First-principles data

compound  space group  case  functional  remark  surface energy [J/m2]
YbHg (110)  Pm-3m  film thickness 10.4 Å  DFT (PBEsol)  -  0.88
In$_{3}$Al$_{2}$N$_{3}$P$_{2}$ (010)  Cm  film thickness 7.2 Å  r2SCAN meta-GGA  -  0.90
Ti$_{2}$Nb$_{3}$N$_{5}$ (010)  C2/m  film thickness 8.6 Å  DFT (PBEsol)  -  1.39
Y$_{2}$S$_{3}$ (010)  Pnma  film thickness 7.7 Å  r2SCAN meta-GGA  -  0.83
LaZrCu (001)  Cmcm  film thickness 9.9 Å  HSE06 hybrid DFT  doubtful: it includes the strain energy of another functional's geometry  1.18
Hf$_{2}$RhAu$_{3}$ (110)  P4mm  film thickness 4.9 Å  DFT (PBEsol)  -  1.54
AlB2N2P  I-4m2  (100) surface, 7.4 Å film  PET-OMat-S (machine-learned potential)  -  1.37
Z-phase NbCrN (110)  -  film thickness 6.4 Å  HSE06 hybrid DFT  doubtful: it includes the strain energy of another functional's geometry  2.40
MgHgZn2S4  R3m  (11-20) surface, 7.8 Å film  HSEsol  doubtful: it includes the strain energy of another functional's geometry  0.41
Ta$_{2}$NbW$_{3}$ (010)  Cmmm  film thickness 13.6 Å  r²SCAN+D3(BJ)  doubtful: it includes the strain energy of another functional's geometry  3.49
InCu3O2  Cmce  (010) surface, 11.0 Å film  MACE-MPA-0 (machine-learned potential)  -  0.16
BeZnSe$_{2}$ (010)  Pmc2$_{1}$  film thickness 6.6 Å  MACE-MPA-0 (machine-learned potential)  -  0.33
WPd$_{3}$ (100)  I4/mmm  film thickness 5.8 Å  EAM (force field)  -  1.72
Sr2CrN3  P-1  (001) surface, 18.1 Å film  CHGNet 0.3.0 (machine-learned potential)  -  0.38
Al$_{2}$Si$_{2}$O$_{7}$ (010)  C2/m  film thickness 12.2 Å  DFT (PBEsol)  -  1.34
Pt2Ag  P-3m1  (10-10) surface, 11.9 Å film  r²SCAN+SOC  doubtful: it includes the strain energy of another functional's geometry  1.64